DFT results

compound, symmetry, system, experiment, functional, remark, formation energy [eV per atom]
glaserite-type K1.5Na0.5SeO4, #164, -, -, LAK, -, -1.62
AgCu7O4, #12, -, -, revTPSS, doubtful: it includes the strain energy of another functional's geometry, -0.20
CaCdAl, #189, -, -, MACE-MPA-0 (machine-learned potential), -, -0.25
palladium antimonide, #216, -, -, RPBE, -, -0.05
TaN, P-62m, -, "TaN (phase not stated): formation enthalpy -58.2 kcal/mol, or -1.26 eV/atom (298 K)", DFT (LDA), -, -1.54
dimanganese antimonide, #129, FM, "Mn2Sb (P4/nmm): formation enthalpy -7.8 kcal/mol, or -0.113 eV/atom (298 K)", DFT-PBEsol, -, 0.12
MgBa2TeO6, #225, -, -, MACE-MPA-0 (machine-learned potential), -, -2.42
Li2SrTaNbO7, #123, -, -, DFT-PBE, doubtful: it includes the strain energy of another functional's geometry, -2.77
PbMgS2, #160, -, -, rev-vdW-DF2, -, -0.94
Hf3Si3N8, #146, -, -, AM05, doubtful: it includes the strain energy of another functional's geometry, -1.35
SnZr2Te6, #164, -, -, rev-vdW-DF2, -, -0.62
ordered In0.6Al0.4N, #160, -, -, r²SCAN+SOC, doubtful: it includes the strain energy of another functional's geometry, -0.57